Computed values

| formula | space group | case | theory | result |
|---|---|---|---|---|
| chalcopyrite copper aluminum sulfide | I-42d | -1% biaxial strain in the (110) plane | r2SCAN meta-GGA | median optical transition energy 6.874 eV; E_strained − E_unstrained 2.013 meV per atom; mean in-plane stress σ∥ (positive = tensile) -1.638 GPa |
| Sc2S3 | R-3m | - | rev-vdW-DF2 | median optical transition energy 4.237 eV |
| lead sulphide | Cmcm | at 8 GPa | HSE06+BSE | median optical transition energy 3.159 eV |
| Bi2GeO5 | Cmc21 | - | mBJ | median optical transition energy 7.756 eV |
| ordered Sn0.5Ge0.5O | Pc | +1% biaxial strain in the (010) plane | r2SCAN+rVV10 | median optical transition energy 4.992 eV; E_strained − E_unstrained 0.410 meV per atom; mean in-plane stress σ∥ (positive = tensile) 0.623 GPa |
| HgPb2O2Cl2 | C2/m | +2.4% biaxial strain in the (010) plane | DFT-LDA | median optical transition energy 5.778 eV; E_strained − E_unstrained 3.734 meV per atom; mean in-plane stress σ∥ (positive = tensile) 1.194 GPa |
| ZnCa2O2I2 | C2/m | - | r2SCAN meta-GGA | median optical transition energy 7.182 eV |
| BaSrBi2O6 | Cm | - | HSE06+BSE | median optical transition energy 3.140 eV |
| HfCdF6 | P4/mmm | P4/mmm order with 67% unlike pairs | r2SCANh | median optical transition energy 13.91 eV |
| AlCu2BS4 | Aem2 | - | HSE06 hybrid DFT | median optical transition energy 7.365 eV; E − E(I-4 ordering) 48.34 meV per atom |
| Ca4TeSF4 | Cmmm | +2.4% uniaxial strain along [010] | r2SCAN meta-GGA | median optical transition energy 6.285 eV; E_strained − E_unstrained 3.077 meV per atom; axial stress under uniaxial loading (tensile positive) 2.495 GPa |
| VTaP2O10 | P4mm | at 2 GPa | DFT (PBEsol) | median optical transition energy 5.950 eV |
| rhombohedral silver bismuth selenide | - | - | r2SCAN meta-GGA | median optical transition energy 2.620 eV |
| SnMg2SiAs4 | I-4 | +2% biaxial strain in the (100) plane, other dimensions held | mTASK | median optical transition energy 5.277 eV |
| CdNa2Br4 | Cmmm | -2.25% uniaxial strain along [001] | Hartree-Fock | median optical transition energy 16.68 eV |
| Ba2BiSbO6 | R-3 | - | DFT (PBEsol) | median optical transition energy 6.669 eV |